{"compound": "IrCuAl2", "space_group": "Cmme", "system": "(110) surface, 6.5 Å film", "method": "GGA-PBE", "work function [eV]": 4.75}
{"compound": "HfTiN2", "space_group": "Pmmn", "system": "(001) surface, 10.5 Å film", "method": "GGA-PBE", "work function [eV]": 3.73}